Compound  Space group  Functional  Remark  Enthalpy of mixing ΔH_mix from the C2/c end members ZnSnGeO₅ and ZnSnSiO₅ [meV/atom]
Sn₂Zn₂SiGeO₁₀  C2  HSE06  doubtful: it includes the strain energy of another functional's geometry  3.550